B2GP-PLYP-D3(BJ)//ωB97X-D3(BJ) run on gas-phase dissociative ionization e⁻ + SiF3(OSiMe3) → SiF2(OSiMe3)⁺ (rearranged) + F + 2 e⁻ (remark: not checked against measurements) finished: thermodynamic threshold energy at 0 K = 12.90 eV
B2GP-PLYP-D3(BJ)//ωB97X-D3(BJ) run on gas-phase dissociative ionization e⁻ + Ru(PhEt)(chd) → Ru(PhEt)⁺ + chd + 2 e⁻, PhEt: ethylbenzene, chd: 1,3-cyclohexadiene (remark: not checked against measurements) finished: thermodynamic threshold energy at 0 K = 10.27 eV
B2GP-PLYP-D3(BJ)//ωB97X-D3(BJ) run on process e⁻ + SiCl(SH) → SiCl + SH⁻ (dissociative attachment, gas phase) (remark: not checked against measurements) finished: thermodynamic threshold energy at 0 K = 1.42 eV
ωB97M-V//ωB97X-D3(BJ) run on ion-pair process e⁻ + Pd(CO)3 → [Pd(CO)2]⁻ + [CO]⁺ + e⁻ (gas phase) (remark: not checked against measurements) finished: thermodynamic threshold energy at 0 K = 14.50 eV